DFT results

| Formula | Space group | Case | Functional | Remark | Binding energy to the dislocation (positive if they attract, charge +1) [eV] | Binding energy to the dislocation (positive if they attract, charge 0) [eV] | Binding energy to the dislocation (positive if they attract, charge -1) [eV] |
|---|---|---|---|---|---|---|---|
| Si | Fd-3m | Au on Si's site at the 90° Shockley partial, Burgers vector 1/6⟨112⟩, line along ⟨110⟩, glide plane (111), core structure: glide set, with the double-period reconstruction, one defect per 15.4 Å of line | r²SCAN | this method missed its lab check | 1.01 | 1.10 | 1.46 |